Simulation summary

## tetragonal ordered Al0.5Ga0.5N (P4/nmm, #129), 2 + 2 superlattice
HSE06+BSE results
refractive index at 589 nm with excitons: 2.478

## hexagonal AgLaO2 (P6_3/mmc, #194)
HSE06+BSE results
refractive index at 589 nm with excitons: 2.377

## tetragonal Sr2F2ClBr (P4mm, #99), on the lattice of Ba2F2ClBr
HSE06+BSE results
refractive index at 589 nm with excitons: 1.829

## 4H-SiC
HSE06+BSE results
refractive index at 589 nm with excitons: 2.648
experiment: refractive index = 2.6 (4H, 300 K, approximate, below the gap and above infrared absorption bands)

## cubic BN
HSE06+BSE results
refractive index at 589 nm with excitons: 2.161
experiment: refractive index = 2.1 (zincblende, 300 K)

## trigonal AlBN2 (P3m1, #156), +0.5% biaxial strain in the (0001) plane
HSE06+BSE results
refractive index at 589 nm with excitons: 2.272

## B1 BaO
HSE06+BSE results
refractive index at 589 nm with excitons: 2.156
experiment: refractive index = 1.883 (long-wavelength limit, n infinity)

## HfSnO4 (Cmmm)
G0W0+BSE results
refractive index at 589 nm with excitons: 2.000